compound  system  functional  remark  result
defective BaZrO3 in the perovskite structure with 1 O vacancy and 2 Zr-site Ga per 8 f.u.  most stable configuration found, relaxed to zero stress, Amm2 symmetry  HSE06 on r2SCAN+rVV10 geometries  not checked against measurements; its symmetry isn't settled  theoretical electronic band gap 4.35 eV
zinc-blende-type GaN alloyed with Li and Si at cation fractions of 8.33% and 16.7%, respectively  stress-free, Ga36Si8Li4N48 SQS supercell, one configuration  r2SCAN  the same calculation in HSE06 missed its lab check  theoretical electronic band gap (counting any defect levels) 0.99 eV
tetragonal (P42/nmc) phase of HfO2 doped with Ca on 6.25% of cation sites, with 3.12% of the O sites vacant for charge compensation  epitaxially strained to the (111) plane of the polar phase at +2% biaxial strain, in its own lowest-energy orientation, single Hf30Ca2O62 SQS  PBEsol  not checked against measurements; the tetragonal cell is distorted, and is tetragonal only on average  theoretical electronic band gap (counting any defect levels) 4.13 eV
tetragonal (P42/nmc) phase of Hf0.75Zr0.25O2 doped with Ca on 3.12% of cation sites, with 1.56% of the O sites vacant for charge compensation  stress-free, Hf23Zr8CaO63 SQS supercell, one configuration  HSE06 on r2SCAN+rVV10 geometries  not checked against measurements  theoretical electronic band gap (counting any defect levels) 5.84 eV
polar Pca2₁ Hf0.5Zr0.5O2 containing Mg on 3.12% of cation sites together with compensating O-site vacancies on 1.56% of O sites  epitaxially strained to the (001) plane of the polar phase at +1% biaxial strain, in its own lowest-energy orientation, single Zr16Hf15MgO63 SQS  HSE06 on r2SCAN+rVV10 geometries  not checked against measurements  theoretical electronic band gap (counting any defect levels) 5.27 eV
GaN in the flat-layer P6_3/mmc-type hexagonal structure (planarity imposed), 16.7% of cation sites occupied by In  lattice-matched in plane to wurtzite (0001), biaxially strained by -1%, one SQS supercell (Ga40In8N48)  HSE06 on r2SCAN+rVV10 geometries  this method missed its lab check  theoretical electronic band gap (counting any defect levels) 2.89 eV
tetragonal (P42/nmc) phase of ZrO2 doped with Y on 12.5% of cation sites, with 3.12% of the O sites vacant for charge compensation  epitaxially strained to the (001) plane of the polar phase at 0% biaxial strain, in its own lowest-energy orientation, single Zr28Y4O62 SQS  LDA  not checked against measurements; the tetragonal cell is distorted, and is tetragonal only on average  theoretical electronic band gap (counting any defect levels) 3.84 eV
B1-phase ZnO with Al occupying 4.17% of the cation sites and 2.08% of the cation sites vacant for charge compensation  stress-free, Zn45Al2O48 SQS supercell, one configuration  HSE06 on r2SCAN+rVV10 geometries  this method missed its lab check  theoretical electronic band gap (counting any defect levels) 2.87 eV
Hf0.5Zr0.5O2, polar orthorhombic Pca21 structure, O sublattice 1.56% vacant with no charge compensation  epitaxially strained to the (001) plane of the polar phase at +2% biaxial strain, in its own lowest-energy orientation, single Hf16Zr16O63 SQS  HSE06 on r2SCAN+rVV10 geometries  not checked against measurements  theoretical electronic band gap (counting any defect levels) 2.32 eV
non-polar orthorhombic (Pbcn) Hf0.5Zr0.5O2 with Sn on 6.25% of the cation sites  clamped to the polar phase's (001) plane at 0% biaxial strain, in its own lowest orientation, one quasi-random Hf15Zr15Sn2O64 cell  PBEsol  not checked against measurements  theoretical electronic band gap (counting any defect levels) 3.96 eV
tetragonal (P42/nmc) Hf0.5Zr0.5O2 with Ge on 3.12% of the cation sites and Ti on 3.12% of the cation sites  stress-free, one quasi-random Hf15Zr15GeTiO64 cell  HSE06 on r2SCAN+rVV10 geometries  not checked against measurements  theoretical electronic band gap (counting any defect levels) 5.10 eV
t-phase ZrO2 (space group P42/nmc) with 6.25 cation% Ba and 12.5 cation% Ta  stress-free, Zr26Ta4Ba2O64 SQS supercell, one configuration  LDA  not checked against measurements; the tetragonal cell is distorted, and is tetragonal only on average  theoretical electronic band gap (counting any defect levels) 3.44 eV